Crystal; Method; Remark; Result
P63/mmc BN(0001) on P-3m1 SrMg2Sb2(0001); r2SCAN+rVV10; -; "work of separation 0.302 J/m²; shortest distance across 3.24 Å; interface dipole -0.566 eV"
Pmmn Cu3Sn(100)/I41/amd TiO2(101) junction; r2SCAN+rVV10; this method failed a lab check: work of separation; work of separation 0.490 J/m²
C2/m Ga2O3(100) on F-43m GaAs(110); r2SCAN+rVV10; -; "work of separation 0.336 J/m²; shortest distance across 3.00 Å; interface dipole 0.521 eV"
Pna21 CdP2(110)/Cc Cu2SnS3(010) junction; r2SCAN+rVV10; -; "work of separation 0.915 J/m²; shortest distance across 2.14 Å; interface dipole -1.13 eV"
P42/mnm TiO2(110) on Pnma Ca3AsN(110); r2SCAN+rVV10; -; "work of separation 1.34 J/m²; shortest distance across 2.27 Å; interface dipole 2.55 eV"
P-6m2 WN(0001) on P2/c GdTaO4(001); r2SCAN+rVV10; this method failed a lab check: work of separation; work of separation 2.31 J/m²
Fm-3m Ni(111)/P63/mmc C(0001) junction; r2SCAN+rVV10; -; "work of separation 0.609 J/m²; shortest distance across 2.20 Å; contact potential 0.670 eV"
bilayer LiTa2S4; r2SCAN+rVV10; this method failed a lab check: work of separation; work of separation 0.407 J/m²
Pnma SrCaSn(101)/R-3m RbHoSe2(10-11) junction; r2SCAN+rVV10; -; "work of separation 0.515 J/m²; shortest distance across 3.05 Å; interface dipole 0.864 eV"
F-43m SiGe(110)/I4/mmm Dy2O2Te(103) junction; r2SCAN+rVV10; -; "work of separation 1.21 J/m²; shortest distance across 1.77 Å; interface dipole 1.57 eV"
Fm-3m Pt(111)/C2/c LiTa3O8(110) junction; r2SCAN+rVV10; this method failed a lab check: work of separation; work of separation 0.641 J/m²
Pm-3m LuPd(100) on P-31m CaSb2O6(10-12); r2SCAN+rVV10; this method failed a lab check: work of separation; work of separation 5.13 J/m²
P63/mmc Mg(0001)/P-6m2 TaN(10-11) junction, lattice match 2; r2SCAN+rVV10; -; "work of separation 2.56 J/m²; shortest distance across 2.58 Å; contact potential -0.428 eV"
C2/m Ga4GeO8(001)/P63/mmc MoTe2(0001) junction; r2SCAN+rVV10; -; "work of separation 0.376 J/m²; shortest distance across 3.02 Å; interface dipole 0.498 eV"
R-3m Ba3P2O8(0001)/R-3c Al2O3(0001) junction; r2SCAN+rVV10; -; "work of separation 1.59 J/m²; shortest distance across 1.86 Å; interface dipole -2.29 eV"
Ag(111)/NbC(001) interface; r2SCAN+rVV10; -; "work of separation 1.62 J/m²; work of adhesion (at most twice the metal's surface energy) 1.62 J/m²; contact angle 72.2 degrees; spacing 2.62 Å"
Fd-3m MgCu2(100)/R-3c AlF3(01-12) junction; r2SCAN+rVV10; this method failed a lab check: work of separation; work of separation 0.885 J/m²
P4/nmm CaHBr(001)/Fd-3m Ge(110) junction, lattice match 2; r2SCAN+rVV10; -; "work of separation 0.215 J/m²; shortest distance across 3.63 Å; interface dipole -0.0660 eV"
Fm-3m SnTe(100) on I4/mmm Cs2HgO2(001); r2SCAN+rVV10; -; "work of separation 0.253 J/m²; shortest distance across 4.10 Å; interface dipole 0.981 eV"
C2/c MgGeO3(110)/P42/nmc ZrO2(001) junction; r2SCAN+rVV10; -; "work of separation 1.46 J/m²; shortest distance across 1.89 Å; interface dipole -0.00896 eV"
P-6m2 MoP(10-11)/Fm-3m TiC(100) junction; r2SCAN+rVV10; -; "work of separation 3.20 J/m²; shortest distance across 1.97 Å; contact potential -0.130 eV"
Fm-3m NaF(100)/Ia-3 AgSbF6(100) junction; r2SCAN+rVV10; -; "work of separation 0.411 J/m²; shortest distance across 2.30 Å; interface dipole -0.371 eV"
Im-3m Ta(110)/R-3 ZnSnF6(01-12) junction; r2SCAN+rVV10; this method failed a lab check: work of separation; work of separation 2.23 J/m²
I4/mmm NbGa3(101) on P2/c ScTaO4(010); r2SCAN+rVV10; this method failed a lab check: work of separation; work of separation 0.964 J/m²